Simulation summary

| crystal | space group | case | theory | remark | unstable stacking fault energy γ_usf with relaxation only normal to the slip plane [mJ/m²] |
|---|---|---|---|---|---|
| niobium | No. 229 | shear displacement of 1/2[11̄1] across the (110) slip plane, compressed by 3% perpendicular to the plane, with the work term for that constant stress included | PBEsol on r2SCAN geometries | not checked against measurements | 812 |